Calculated properties

Calculations on the band of the Si-O stretch of OH bonded to Hf and Si (one mode per cell) at the reacting site before the step O-HfBr3* + H2O → O-HfBr2(OH)* + HBr (earlier: HfBr4 binds at O-H and loses Br as HBr) on SiO<sub>2</sub>(101) (α-cristobalite, 4.9 single silanols/nm²) (cell area 1.6 nm²) with r²SCAN+rVV10 (remark: such values missed their lab check in r2SCAN+rVV10; less sure, as it couples to atoms that were held) yield a harmonic wavenumber of 825 cm-1 and a harmonic wavenumber with D in place of H of 808 cm-1. Calculations on the gas-phase protolysis AlH(CH3)(OH) + H2O → AlH(OH)2 + CH4 with r²SCAN-D4//ωB97X-D3(BJ) yield a reaction enthalpy at 298 K of -143.3 kJ/mol.